Calculated properties

HgSnSeTe (space group P3m1) was studied in SCAN (remark: doubtful: it includes the strain energy of another functional's geometry), where its heat of formation equals -0.13 eV/atom. Cd8Cu (space group C2/m) was studied in GGA-PBEsol, where its near-Fermi-level density of states (DOS, window half-width ≈ 0.2 eV) equals 0.276 states/eV per atom. Within rev-vdW-DF2, orthorhombic SiCl3At (space group Pmn2_1) (in the SiBr3At lattice) is found to have an electron effective mass of 0.74 m₀. Mn2FeNi9 (space group P-3m1) was studied in r²SCAN, where its V/N equals 11.1 Å^3/atom.